Simulation summary

## Mg4MnRu3Al4 [Immm, orthorhombic]
DFT (PBEsol) results
average distance from Mn to its 10 nearest neighbors: 2.682 Å